DFT-HSE06 predicts that monoclinic ThZrTiO6 (space group Cm) (ε_[100] = -0.8%, uniaxial) (remark: doubtful) has an effective mass of electrons of 2.71 m0. SCAN+rVV10 predicts that orthorhombic SnO (space group Pca2_1) (ε_[100] = -1.5%, uniaxial) has an effective mass of electrons of 0.46 m0. DFT-r2SCAN gives cubic Ca2NbIrO6 (space group Fm-3m) (remark: doubtful) an effective mass of electrons of 0.37 m0. DFT-PBEsol gives elpasolite Cs2ScAgBr6 an effective mass of electrons of 0.51 m0. rVV10 gives rhombohedral C4Cl3CoO4Pb (space group R3) an effective mass of electrons of 1.97 m0. PBEsol+D3 gives rhombohedral Lu2S3 (space group R-3m) an effective mass of electrons of 0.53 m0. DFT-r2SCAN gives In3Al2P5 (space group R3m) an effective mass of electrons of 0.38 m0. DFT-r2SCAN predicts that rhombohedral Sc2InGaO6 (space group R3) (R3 atomic arrangement with 67% mixed pairs) has an effective mass of electrons of 0.44 m0. r2SCAN+rVV10 gives Sr3Mg2Li2As4 (space group P-3m1) an effective mass of electrons of 0.40 m0. vdW-DF2 predicts that CdI2-type HfSe2 has an effective mass of electrons of 0.57 m0. DFT-PBEsol gives thortveitite-type In2Ge2O7 (space group C2/m) (applied [001]–[010] shear of +1.5%) an effective mass of electrons of 0.24 m0. GLLB-SC predicts that orthorhombic NaS (space group Cmce) (applied [100]–[010] shear of +0.75%) has an effective mass of electrons of 0.83 m0.